We ran SevenNet-0 (machine-learned potential) on AgMgCl₃ (space group P3̄1m) (remark: doubtful: it relaxed to a cell whose proportions differ from the given one's by over 8%) and found that its formation energy is -1.36 eV per atom.
We ran MS2 on Ga₂Ti₆P (space group P6̄2m) (remark: doubtful: it includes the strain energy of another functional's geometry) and found that its formation energy is -0.69 eV per atom.
When L12 Au₃Pd is calculated with r2SCAN, the intrinsic resistivity at 300 K is 2.9 μΩ cm.
When MoTiN₂ (space group P312) is calculated with PBEsol (remark: without LO-TO splitting), the highest optical phonon frequency at Γ is 623 cm^-1.
We ran r²SCAN+rVV10 on SnAlV₆ (space group Amm2) and found that its DOS within ~0.2 eV of EF is 0.780 states/eV per atom.
We ran HSE06 on SnGaAl₅ (space group P4/mmm) (remark: without LO-TO splitting) and found that its highest optical phonon frequency at Γ is 267 cm^-1.
When HfCu₂Na₂Te₄ (space group C2/m) is calculated with r2SCAN, the average distance from the Hf site to its 6 nearest neighbors is 2.908 Å.
We ran optB86b-vdW on InGa3Sb2As2 (space group R3m) and found that its DOS within ~0.2 eV of EF is 0.035 states/eV per atom.
We ran HSE06 on ordered KBa₀.₅Sr₀.₅I₃ (space group C2/m) and found that its computed energy gap is 4.65 eV.
When GaFe₅ (space group Cmmm) is calculated with r2SCAN, the DOS within ~0.2 eV of EF is 0.532 states/eV per atom, the electron spin polarization in an energy window around EF is -33.63 % and the largest single-site spin moment (m_max) is 2.817 Bohr magnetons.
When Sc₂O (space group P6₃mc) is calculated with HSE06 (remark: doubtful: it includes the strain energy of another functional's geometry), the formation energy is -1.97 eV per atom.
When ordered Hf₀.₅Zr₀.₅S₂ (space group P2/m) (uniaxial strain ∥ [010]: -3%) is calculated with rVV10, the strain energy per atom is 8.733 meV per atom and the uniaxial stress (tension positive) is -4.119 GPa.
We ran PBEsol on AlRh₂Nb (space group Fm3̄m) and found that its DOS within ~0.2 eV of EF is 1.254 states/eV per atom and its avg. Fermi velocity vF is 2.154 10⁵ m/s.
We ran HSE06 on LiCo2GaS4 (space group I-42m) and found that its crystal density is 3.413 g/cm^3, its average nearest-neighbor distance is 2.312 Å, its unit cell dimension a is 5.449 Å, its unit-cell edge length c is 10.58 Å and its average distance from the S site to its 4 nearest neighbors is 2.337 Å.
We ran r2SCAN on AgNaSe (space group P6₃/mmc) (remark: doubtful: the gap is so narrow that the bands may be inverted) and found that its me* is 0.04 m0.
We ran MACE-MPA-0 (machine-learned potential) on CrBaF₆ (space group R3̄m) (-1% (0001) biaxial strain) (remark: without LO-TO splitting) and found that its highest optical phonon frequency at Γ is 554 cm^-1.